At the RPBE ΔSCF on r²SCAN+rVV10 geometries level, a surface W atom (bonded to 10 W, and to N and Ta of the adsorbate; 0.2 Å above the adsorbate-free surface's top heavy atom) beside the adsorbed product of the step Ta(NMe2)5 → Ta(NMe2)4* + NMe2* on bare W(110) (coverage 0.88 per nm²) (remark: its lab check passed, but had no case like this; the product may have lower forms) shows a core-level W 4f7/2 binding energy (from the Fermi level, calibrated to one measured line) of 31.21 eV and a core-level W 4f7/2 binding-energy shift (relative to the substrate's own line) of -0.18 eV.